Computed values

Al7Ge2 in R-3m by r2SCAN meta-GGA => volume per atom 16.6 Å³/atom
magnesium boronitride in P6$_{3}$/mmc, no. 194 by r2SCAN, with faces that a learned potential relaxed and DFT didn't => E$_{form}$ of a 5 nm particle from MLFF-relaxed slabs not re-relaxed in DFT -0.907 eV per atom
KSc$_{2}$Hf$_{5}$N$_{8}$ (potassium scandium hafnium nitride) in R-3m, no. 166 by r2SCAN meta-GGA => total magnetic moment per atom 0.00 Bohr magnetons per atom
HfBe$_{2}$ intermetallic in P6$_{3}$/mmc, no. 194 by r2SCAN meta-GGA => volume per atom 13.1 Å³/atom